According to PBEsol, the band of the bend of OH bonded to Si (mixed with the motion of the slab's own bonds; Si-O stretch of OH bonded to Si; the 2nd highest in wavenumber of 3 such; one mode per cell) at the reacting site before the step O-H* + SiMe3(NMe2) → O-SiMe2(NMe2)* + CH4 on amorphous SiO2 surface with 4.1 OH groups per nm² (lateral cell size 1.5 nm²) (remark: not checked against measurements; one small patch, and a learned potential made the glass; less sure, as it couples to atoms that were held) has an IR intensity per cell from the dynamic dipole normal to the surface of 55 km/mol.